- first transition state in the aqueous cleavage of the B-N bond of B(NH2)(OH)-NHB(NH2)2 (a cluster model of boron nitride) by OH⁻, 3 further explicit waters, etchant at 1 mol/L, associative path; at this point: B-O forms: B3LYP-D4/C-PCM length of the B–N bond to the leaving group 1.467 angstrom, magnitude of the imaginary wavenumber 289 1/cm, boron–oxygen separation along the forming bond 2.083 angstrom, ∠(incoming group···central atom–leaving group) 100 °
- the second transition state in the aqueous cleavage of the B-N bond of B(OH)2-NHB(NH2)2 (a cluster model of boron nitride) by acid hydrolysis with H3O⁺, 3 further explicit waters, etchant at 1 mol/L, associative path; at this point: H transfer: B3LYP-D4/C-PCM length of the B–N bond to the leaving group 1.625 angstrom, magnitude of the imaginary wavenumber 304 1/cm
- the second transition state in the aqueous cleavage of the B-N bond of B(OH)2-NHB(NH2)2 (a cluster model of boron nitride) by HF with H3O⁺, 3 further explicit waters, etchant at 1 mol/L, its parts already together, associative path; at this point: H transfer: B3LYP-D4/C-PCM length of the B–N bond to the leaving group 1.560 angstrom, magnitude of the imaginary wavenumber 534 1/cm
- the third transition state in the aqueous cleavage of the B-N bond of B(OH)2-NHBH2 (a cluster model of boron nitride) by H3PO4, 3 further explicit waters, etchant at 1 mol/L, associative path; at this point: 4 H transfers: B3LYP-D4/C-PCM length of the B–N bond to the leaving group 1.589 angstrom, magnitude of the imaginary wavenumber 598 1/cm
- first intermediate in the aqueous cleavage of the B-N bond of B(OH)2-NHSiH3 (a cluster model of SiBN) by water, 3 further explicit waters, in pure water, associative path; at this point: adduct: B3LYP-D4/C-PCM length of the B–N bond to the leaving group 1.514 angstrom
- first transition state in the aqueous cleavage of the B-N bond of B(OH)2-NHBH2 (a cluster model of boron nitride) by water, 3 further explicit waters, in pure water, associative path; at this point: B-O forms: B3LYP-D4/C-PCM length of the B–N bond to the leaving group 1.491 angstrom, magnitude of the imaginary wavenumber 181 1/cm, boron–oxygen separation along the forming bond 1.867 angstrom, ∠(incoming group···central atom–leaving group) 101 °
- the first transition state in the aqueous cleavage of the B-N bond of B(NH2)(OH)-NHB(NH2)2 (a cluster model of boron nitride) by HF2⁻, 3 further explicit waters, etchant at 1 mol/L, associative path; at this point: B-F forms: B3LYP-D4/C-PCM length of the B–N bond to the leaving group 1.427 angstrom, magnitude of the imaginary wavenumber 153 1/cm, boron–fluorine separation along the forming bond 2.201 angstrom, ∠(incoming group···central atom–leaving group) 103 °
- the gas-phase ligand exchange BCl3 + SiH3N(CH3)2 → BCl2N(CH3)2 + SiH3Cl: ωB97X-D3(BJ) r(B–N) for the bond formed in the first product 1.39 angstrom, B-N Mayer BO (bond formed, product 1) 1.48, Hirshfeld partial charge on the B atom of the first product 0.16 e, new Si–Cl bond length in the second product 2.05 angstrom, Mayer's bond order for the new silicon-chlorine bond in the second-listed product 1.13, net charge on Si in the second product from Hirshfeld population analysis 0.34 e